According to r2SCAN+rVV10, hydroxylated wurtzite ZnO(0001) (5.6 bridging OH nm⁻²) after Cl substitution of 1.8 OH nm⁻² (surface area of 1.08 nm² per cell) (remark: a rebuilt layer, which a real surface needn't reach; from a provisional projection; the polar slab has an unscreened field) has a mean Cl-Zn ICOHP (added Cl bonded to 2 Zn) of -1.23 eV and a mean Cl-Zn bond order ICOBI (added Cl bonded to 2 Zn) of 0.20.
According to scalar-relativistic CCSD(T), an isolated pair of neutral Kr and Os atoms (lowest electronic state found, classical scattering by the repulsive part of the potential, by centre-of-mass energy) (remark: not checked against measurements; less sure, as one determinant describes the pair poorly) has a momentum-transfer cross section (at 100 eV) of 5.00 Å², a momentum-transfer cross section (at 300 eV) of 3.24 Å², a momentum-transfer cross section (at 1000 eV) of 1.83 Å² and a momentum-transfer cross section (at 3000 eV) of 1.01 Å².
According to ωB97X-D3(BJ), the Ir(CH$_{2}$CHCH$_{2}$)(CO)$_{3}$···HCOOH precursor complex on the gas-phase protolysis pathway to Ir(HCOO)(CO)$_{3}$ + CH$_{3}$CHCH$_{2}$ (multiplicity: singlet) has a Ir-C distance (bond that the reaction breaks) of 2.14 Å, a Ir-C Mayer bond order (bond that the reaction breaks) of 1.79, a H-O distance (bond that the reaction breaks) of 0.99 Å, a H-O Mayer bond order (bond that the reaction breaks) of 0.91, a Ir-O distance (bond that the reaction forms) of 3.60 Å and a Ir-O Mayer bond order (bond that the reaction forms) of 0.00.
According to optB88-vdW//rev-vdW-DF2, the reaction Me-amd* → CH3NC(CH2)NCH3* + H* on Si-terminated IrSi(011) (axes b < a < c) (Me-amd: N,N'-dimethylacetamidinate) (remark: not checked against measurements) has a reaction energy (each species adsorbed separately) of 0.77 eV.
According to r2SCAN + spin-orbit coupling, orthorhombic Sr$_{3}$In$_{4}$Pb (Cmcm) (structure optimized with r2SCAN, axes chosen so that c > b > a) has a product ρλ of resistivity and mean free path (constant mean free path, along a) of 54.3 ×10⁻¹⁶ Ω m², a product ρλ of resistivity and mean free path (constant mean free path, along b) of 85.0 ×10⁻¹⁶ Ω m², a product ρλ of resistivity and mean free path (constant mean free path, along c) of 143 ×10⁻¹⁶ Ω m² and a product ρλ of resistivity and mean free path (constant mean free path, from the conductivity's mean over directions) of 80.8 ×10⁻¹⁶ Ω m².
At the r2SCAN+rVV10 level, the ligand transfer F* + In(CH3)3 → CH3* + InF(CH3)2, which hands CH3 to a top Hf atom (originally bonded to 5 F and 1 O) on a-HfO$_{2}$ with 6.7 F/nm² (surface area of 1.19 nm² per cell) (remark: one patch of a glass that a learned potential made; the ligand ends on another atom; the surface is metastable, as it has a lower form) shows a zero-point correction to the reaction energy (from the separated reactants to the separated products) of -0.01 eV.
According to transition-state theory on r2SCAN+rVV10, one CO molecule in BPSG with an atomic ratio B:P:Si = 3:2:14 (modeled as Si$_{28}$B$_{6}$P$_{4}$O$_{75}$) (at one cell's bottleneck, in a ring of 5 Si, 1 B, 1 P and 7 O atoms, centred 2.26 Å from the nearest atom of the undisturbed glass, closest contact C to B 2.58 Å) (remark: not checked against measurements; the glass is a bond-switching model; uncertain by an order of magnitude or more; a real film may be far more permeable) has a log10 of the permeability in mol/(m s Pa) (that cell's, dilute gas, 25 °C) of -26.6, a log10 of the permeability in mol/(m s Pa) (that cell's, dilute gas, 200 °C) of -22.5, a log10 of the permeability in mol/(m s Pa) (that cell's, dilute gas, 400 °C) of -20.3 and a log10 of the permeability in mol/(m s Pa) (that cell's, dilute gas, 900 °C) of -18.0.
At the HSE06 level, a Bi$_{\mathrm{Mg}}$ center in periclase (MgO) (defect charge of +1) shows a distance from Bi to O (the 6 nearest O) of 2.24 Å and a stretching force constant between Bi and O (the 6 nearest O) of 6.4 eV/Å².
According to PBEsol ΔSCF on r2SCAN+rVV10 geometries, a C atom (in C9H9O3Ru; bonded to 2 H, C and Ru) of the adsorbed product of the step Ru(dmbd)(CO)3 → C9H9O3Ru* + H* (Ru(dmbd)(CO)3 dissociates at a C-H bond of one of the diene's methyls; dmbd = 2,3-dimethylbutadiene) on bare Ru(0001) slab (adsorbate coverage of 0.99 per nm²) (remark: not checked against measurements; the product may have lower forms) has a core-level C 1s binding-energy shift (relative to C bonded to 2 H, C and Ru in gaseous Ru(dmbd)(CO)3, after adding the adsorbate-free surface's work function) of -0.48 eV.
According to r2SCAN, an O atom (bonded to 1 In, 1 Ga and 2 Zn; 2.75 Å from the defect) at interstitial H (charge -1; as H on metal; nearest metals Ga at 1.6 Å, Zn at 2.0 Å, Ga at 2.8 Å, In at 3.0 Å and Ga at 3.3 Å) in non-crystalline InGaZnO$_{4}$ (remark: not checked against measurements; a learned potential made the glass; usually not the lowest form at this charge; includes a lasting rearrangement of the glass; without the cell's charged background, about 0.2 eV higher per unit of positive charge; with the core hole its sign may differ) has an initial-state O 1s binding-energy shift (relative to its element's mean in the defect-free film) of 0.02 eV and an initial-state O 1s binding-energy shift (relative to the same atom without the defect) of 0.11 eV.
At the r2SCAN+rVV10 on rescaled r2SCAN geometries level, a Cl$_{\mathrm{i}}$ center in cubic RhAl (Pm$\bar{3}$m) (P_HCl = P_H$_{2}$ = 1 bar, solid solution only, compounds not considered) (remark: not checked against measurements; the small cell strains the interstitial, raising its energy) shows a log10 of the solubility in Cl atoms per host atom (100 °C) of -114.6, a log10 of the solubility in Cl atoms per host atom (400 °C) of -65.6 and a log10 of the solubility in Cl atoms per host atom (800 °C) of -42.8.
At the CCSD(T)//ωB97X-D3(BJ) level, the gas-phase dissociative electron attachment e⁻ + SnH2(py) → SnH(py) + H⁻ (py: pyridine) (remark: not checked against measurements) shows a thermochemical threshold energy at 0 K of 2.00 eV.
According to r2SCAN+rVV10, one Ar atom in glassy AlN (guest stationary in the most stable position of one cell, its centre 2.49 Å from the nearest atom of the empty glass, nearest guest–host pair Ar–Al at 2.58 Å) (remark: a learned potential made the glass) has a harmonic wavenumber of the guest with the glass held still (highest mode) of 250 cm-1, a harmonic wavenumber of the guest with the glass held still (2nd highest mode) of 200 cm-1 and a harmonic wavenumber of the guest with the glass held still (3rd highest mode) of 160 cm-1.
At the ωB97M-V//PBE0-D3(BJ) level, the gas-phase reaction [InCl2(OtBu)]2 → 2 InCl2(OtBu) (remark: not checked against measurements) shows a dissociation enthalpy at 298 K of 264.9 kJ/mol, a Gibbs energy of reaction at 298 K and 1 bar of 201 kJ/mol, a Gibbs energy of reaction at 500 K and 1 bar of 155 kJ/mol and a Gibbs energy of reaction at 700 K and 1 bar of 109 kJ/mol.
At the r2SCAN+rVV10 level, aluminum- and germanium-doped Pca2_1 Hf$_{0.5}$Zr$_{0.5}$O$_{2}$ with the two dopants on 12.5% and 6.25% of the cation sites respectively and 3.12% of the O sites vacant for charge compensation (zero external stress, random alloy modelled by one Hf$_{13}$Zr$_{13}$Al$_{4}$Ge$_{2}$O$_{62}$ SQS) (remark: the polar phase is strongly distorted) shows a volume per cation site of 33.09 Å³ and a mean polar displacement of the anions from their fluorite sites of 0.174 Å.
According to r2SCAN, an O atom (bonded to 1 In and 2 Ga; 3.03 Å from the defect) at interstitial H (charge -1; as H on metal; nearest metals Ga at 1.7 Å, In at 2.0 Å, Ga at 2.7 Å, In at 3.3 Å and In at 3.3 Å) in amorphous oxide of In and Ga in the atomic ratio 1:1 (remark: not checked against measurements; a learned potential made the glass; usually not the lowest form at this charge; without the cell's charged background, about 0.2 eV higher per unit of positive charge; with the core hole its sign may differ) has an initial-state O 1s binding-energy shift (relative to its element's mean in the defect-free film) of -0.07 eV and an initial-state O 1s binding-energy shift (relative to the same atom without the defect) of -0.05 eV.